DFT results

Crystal & Space group & System & Theory & Result \\
\hline
rhombohedral Ta5Cr2 & R-3m & at the lattice parameters of Ta5Mo2 & PBEsol & electronic DOS in a window of about ±0.2 eV centered on the Fermi energy 1.172 states/eV per atom \\
orthorhombic IrAgPtNiAl4 & Pmmm & - & PBEsol & electronic DOS in a window of about ±0.2 eV centered on the Fermi energy 0.323 states/eV per atom; arithmetic mean of the Voigt and Reuss shear moduli 62.96 GPa; isotropic Young's modulus in the Voigt–Reuss–Hill (VRH) scheme 168.5 GPa; Poisson's ratio from the Hill-averaged bulk and shear moduli 0.338; longitudinal sound velocity v_l (polycrystalline) 5.099 km/s; transverse sound velocity v_t of the polycrystalline aggregate 2.520 km/s \\
tetragonal Nb3Te2 & I4/mmm & uniaxial [110] strain of -1.5% & vdW-DF2 & electronic DOS in a window of about ±0.2 eV centered on the Fermi energy 0.477 states/eV per atom \\
trigonal Nb3TiC2Ge2 & P3m1 & - & LDA (VWN) & electronic DOS in a window of about ±0.2 eV centered on the Fermi energy 0.491 states/eV per atom \\